[OFR2] A15 Nb₃Au: DOS within ~0.2 eV of EF = 1.421 states/eV per atom
[LDA] ordered NbW₀.₅Mo₀.₅C₂ in No. 156: DOS within ~0.2 eV of EF = 0.416 states/eV per atom
[r²SCAN] Ca2RhNiGe2 in P-4m2: DOS within ~0.2 eV of EF = 0.865 states/eV per atom, Drude plasma energy ħω_p averaged over directions = 3.795 eV, intraband plasma frequency ωp (E ∥ ab) = 4.104 eV, free-carrier plasma energy in the c direction = 3.085 eV, product of resistivity and electron mean free path, averaged over directions = 12.72 10⁻¹⁶ Ω m², basal-plane resistivity scaling figure of merit (ρ0λ) = 10.52 10⁻¹⁶ Ω m²
[r2SCAN+rVV10] TiNiCuAl in No. 216, +1% biaxial strain in the (001) plane, other dimensions held: DOS within ~0.2 eV of EF = 0.488 states/eV per atom, average vF = 3.276 10⁵ m/s, ΔE vs. the undeformed cell = 2.865 meV atom⁻¹, mean biaxial stress (tension positive) = 3.469 GPa
[LDA] MgIrAgIn in No. 216: DOS within ~0.2 eV of EF = 0.405 states/eV per atom, average vF = 7.829 10⁵ m/s
[GGA-PBEsol] Ti₃MoC₂N₂ in No. 99: DOS within ~0.2 eV of EF = 0.416 states/eV per atom, Voigt–Reuss–Hill shear modulus = 200.3 GPa, isotropic Young's modulus in the Voigt–Reuss–Hill (VRH) scheme = 493.2 GPa, elastic stiffness constant C11 = 562.4 GPa, elastic stiffness constant C12 = 227.8 GPa, elastic stiffness constant C13 = 132.6 GPa
[vdW-DF3-opt2] SnAs₃ in No. 25: DOS within ~0.2 eV of EF = 0.431 states/eV per atom
[GGA-PBEsol] CoIr2Si6 in P-3m1: DOS within ~0.2 eV of EF = 0.325 states/eV per atom
[r2SCAN-L] Ag₂In in No. 63: DOS within ~0.2 eV of EF = 0.280 states/eV per atom
[r²SCAN] Pt₃Pd in No. 65: DOS within ~0.2 eV of EF = 1.771 states/eV per atom, average vF = 3.322 10⁵ m/s, Drude plasma energy ħω_p averaged over directions = 7.745 eV, product of resistivity and electron mean free path, averaged over directions = 4.195 10⁻¹⁶ Ω m²
[LDA] LiMoOsGa in No. 216, on the lattice of LiMoOsAl: DOS within ~0.2 eV of EF = 0.137 states/eV per atom
[vdW-DF2] Sr₂CuZn in No. 38: DOS within ~0.2 eV of EF = 0.625 states/eV per atom, average vF = 4.347 10⁵ m/s